Calculated properties

theta-alumina, aluminum vacancy next to an interstitial hydrogen atom, charge 0, spin 1, on the Al site with 4 O at a mean 1.77 Å, about C1 symmetry, nucleus: O with 3 Al at 1.80 to 1.94 Å, 4.78 Å from the atom with the most spin / HSE06 / ¹⁷O principal hyperfine coupling constant (smallest in magnitude): 12.5 MHz / principal component of A(¹⁷O) with the second-largest magnitude: 12.7 MHz / principal component of A(¹⁷O) with the largest absolute value: -101 MHz / core contribution to the ¹⁷O Fermi contact term: 32.0 MHz